Computed values

When TiTcNiAl (space group F4̄3m) is calculated with PET-OMat-S (machine-learned potential) (remark: without LO-TO splitting), the ω_max(Γ) is 315 cm^-1.
When Ni₇Ga (space group I4/mmm) is calculated with MACE-MPA-0 (machine-learned potential) (remark: without LO-TO splitting), the ω_max(Γ) is 257 cm^-1.
We ran SevenNet-l3i5 (machine-learned potential) on MoRu₂Al₆ (space group Fmmm) (remark: without LO-TO splitting) and found that its ω_max(Γ) is 367 cm^-1.
When AgIrS₂ (space group P3̄m1) is calculated with LDA (remark: doubtful: it relaxed to a cell whose proportions differ from the given one's by over 8%; without LO-TO splitting), the ω_max(Γ) is 326 cm^-1.
We ran MACE-MPA-0 (machine-learned potential) on Nb4VC3 (space group P63/mmc) (remark: without LO-TO splitting) and found that its ω_max(Γ) is 629 cm^-1.
We ran PET-OMat-S (machine-learned potential) on V₄Zr (space group I4/m) (remark: without LO-TO splitting) and found that its ω_max(Γ) is 222 cm^-1.
When Pt₁₂FeNi₂ (space group I4/m) is calculated with SevenNet-0 (machine-learned potential) (remark: without LO-TO splitting), the ω_max(Γ) is 162 cm^-1.
When Sc3Zr2N4 (space group R-3m) is calculated with PET-OMAD-S (machine-learned potential) (remark: without LO-TO splitting), the ω_max(Γ) is 589 cm^-1.
When InGaAlN₃ (space group I4mm) is calculated with PET-MAD-S 1.6 (machine-learned potential) (remark: without LO-TO splitting), the ω_max(Γ) is 698 cm^-1.
When Ti₄MoRu₃ (space group P4/mmm) is calculated with PET-OMat-S (machine-learned potential) (remark: without LO-TO splitting), the ω_max(Γ) is 351 cm^-1.
We ran PET-OMat-S+D3(BJ) (machine-learned potential) on C₂H₆Br₅SeTa (space group Cmc2₁) (at a pressure of 1 GPa) (remark: without LO-TO splitting) and found that its ω_max(Γ) is 3116 cm^-1.
We ran MACE-MPA-0 (machine-learned potential) on ordered PbGe₀.₇₅Sn₀.₂₅ (space group Cmm2) (remark: doubtful: it relaxed to a cell whose proportions differ from the given one's by over 8%; without LO-TO splitting) and found that its ω_max(Γ) is 211 cm^-1.
We ran MACE-MPA-0 (machine-learned potential) on Ca2SnMg2Se5 (space group I4mm) (remark: without LO-TO splitting) and found that its ω_max(Γ) is 234 cm^-1.
When Zr₅IrGa₂ (space group I4/mmm) is calculated with PBEsol (remark: without LO-TO splitting), the ω_max(Γ) is 227 cm^-1.
When Ru₂CoSi (space group F4̄3m) is calculated with HSE06 (remark: without LO-TO splitting), the ω_max(Γ) is 268 cm^-1.
When PbZnS₂ (space group I4̄2d) is calculated with PET-OMAD-S (machine-learned potential) (remark: without LO-TO splitting), the ω_max(Γ) is 324 cm^-1.